{"formula": "tetragonal BiOI", "case": "nanosheet, 3 layers", "xc": "HSE06@PBE", "IP [eV]": 6.84}
{"formula": "ScInAlGaN4", "sg": "No. 6", "xc": "PBE", "volume [Å^3/atom]": 13.1}
{"formula": "IrAgSi2", "sg": "No. 31", "case": "(100) slab, 5.4 Å film", "xc": "PBEsol", "E_surf [J/m2]": 1.50}
{"formula": "TlCl", "sg": "No. 225", "case": "(001) slab, 6.5 Å film", "xc": "WC", "remark": "doubtful: it includes the strain energy of another functional's geometry", "E_surf [J/m2]": 0.05}
{"formula": "rock salt CaSe", "xc": "LDA", "volume [Å^3/atom]": 24.6}
{"formula": "Fe6PtPd", "sg": "No. 123", "case": "substitutional Ru on the Fe site (RuFe) (next to 8 Fe and 4 Pt), 16.7% Ru", "xc": "PBE", "DOS near EF (about ±0.4 eV) [states/eV per atom]": 1.247, "spin polarization P close to the Fermi level [%]": -16.75, "net spin magnetic moment per cell [μB]": 13.09, "maximum local spin moment [μB]": 2.763}
{"formula": "Al2S3", "sg": "R-3c", "case": "(0001) surface, 5.4 Å film", "xc": "WC", "IP [eV]": 6.17}
{"formula": "TaSnS2Se2", "sg": "No. 10", "case": "nanosheet, 2 layers", "xc": "LDA", "DOS near EF (about ±0.2 eV) [states/eV per atom]": 0.389}